According to PBEsol, RhZn$_7$ (space group No. 225) has a shear modulus (Hill average) of 43.41 GPa, a Young's modulus (Hill average) of 116.7 GPa, an elastic constant C11 of 154.0 GPa, an elastic constant C12 of 110.0 GPa, an elastic constant C44 of 68.22 GPa and a Poisson's ratio (Hill average) of 0.344.